Calculated properties

We ran HSE06 on r2SCAN+rVV10 geometries on Li-doped Zn0.67Mg0.33O in the planar-constrained layered hexagonal phase (4.17% cation substitution, compensating vacancies at 2.08% of O sites) (fully relaxed, single Zn30Mg16Li2O47 SQS) (remark: not checked against measurements) and found that its total energy relative to the wurtzite structure is 50.5 meV per formula unit.
When AlN, layered hexagonal, buckling suppressed by constraint, cation-site dopants Be (16.7%) and Zr (16.7%) (fully relaxed, single Al32Be8Zr8N48 SQS) is calculated with r2SCAN+rVV10 (remark: not checked against measurements), the total energy relative to the wurtzite structure is 168.9 meV per formula unit.
We ran DFT (PBEsol) on zinc blende GaN:P with P on 4.17% of anion sites (no external stress, supercell composition Ga48P2N46) (remark: not checked against measurements) and found that its total energy relative to the wurtzite structure is 11.8 meV per formula unit.
When AlN in the NaCl (B1) structure containing 4.17% lithium and 4.17% phosphorus on the metal sites (fully relaxed, single Al44Li2P2N48 SQS) is calculated with DFT (r2SCAN) (remark: the same calculation in r2SCAN+rVV10 missed its lab check), the total energy relative to the wurtzite structure is 366.8 meV per formula unit.